DFT results

MgZnO2 [R-3m] by LDA -> wavenumber of the lowest-lying optical phonon at the Brillouin zone centre (negative if imaginary) 173.0 cm⁻¹, average high-frequency dielectric constant 3.916, mean long-wavelength refractive index 1.979, Δn (ne − no) -0.019